Computed values

Q: What does r²SCAN+rVV10 give for 1L H-MoTe2 on polar 1L CuGaP2Se6 (√3×√3 on 1×1 cells, rotated by 30°, the polar layer strained to fit) (remark: not checked against measurements)?
A: The biaxial lattice strain on CuGaP2Se6 is -3.04 %, the magnitude of ΔV across a lone CuGaP2Se6 layer on this lattice is 0.001 V and the biaxial strain of the H-MoTe2 layer is 0.00 %.